the loss of one F atom from adsorbed PFO to the Rh(111) surface, leaving PO* and F* was studied in rev-vdW-DF2, where its P-F bond length in the transition state (breaking bond) equals 2.22 angstrom, its magnitude of the TS imaginary frequency with the slab atoms held fixed equals 216 cm-1, its q_Bader(ads) at the TS equals -0.36 e and its ZPVE correction to the forward barrier height equals -0.04 eV.